Formula  Symmetry  Case  Theory  Remark  Result
GeC7  P-43m  -0.5% biaxial strain in the (001) plane  GFN1-xTB (tight binding)  -  electron effective mass m* 0.57 m_0
Ca2 Hf1 O6 Sn1  Pmm2  -  DFT-r2SCAN  doubtful  hole effective mass m_h* harmonically averaged over directions 1.605 m_0
Co2 Pt1 Si3  P4/mmm  -  DFT-PBEsol  -  net spin moment 0.14 μB/atom
In1 Ni1 Sn1  F-43m  -  PET-OMat-S (machine-learned potential)  -  lowest optical phonon frequency at Γ (imaginary shown as negative) 133.4 cm^-1
O6 Si2 Zr1  C222  uniaxial [010] strain of -2%  DFT-PBEsol  -  distance from zirconium to the furthest atom in its first coordination sphere 1.945 Å; average strain perpendicular to the loading direction 0.688 %
Bi1 Fe1 La1 O6 Sc1  R3  +1.5% strain along the [0001] axis, no transverse cell relaxation  DFT-r2SCAN  not the ground state  mean nearest-neighbour distance 2.084 Å; smallest first-neighbour distance of scandium 2.081 Å; distance from scandium to the furthest atom in its first coordination sphere 2.125 Å
WTi2VS8  Cmm2  +3.6% biaxial strain in the (001) plane, other dimensions held  GFN1-xTB (tight binding)  doubtful: it relaxed to a cell whose proportions differ from the given one's by over 8%  DOS near E_F (about ±0.4 eV) 1.511 states/eV per atom; ΔE vs. the undeformed cell 25.48 meV/atom; average in-plane stress (tensile positive) 5.356 GPa
Cd5 Mg1 S6  P3m1  constrained to the MgCd5Se6 lattice  DFT-r2SCAN  without LO-TO splitting  highest-frequency Γ mode without LO–TO splitting 315 cm^-1